DFT results

1. reaction Rh(hfac)(CO)2* → Rh(hfac)(CO)* + CO* on Rh(211), hfac: hexafluoroacetylacetonate: rev-vdW-DF2 d_TS(Rh-C), breaking bond 2.53 Å, ν_imag of the transition state (magnitude, slab frozen) 114 cm⁻¹, net QTAIM charge on the adsorbate in the transition state -1.18 e, ZPE correction to the forward barrier -0.04 eV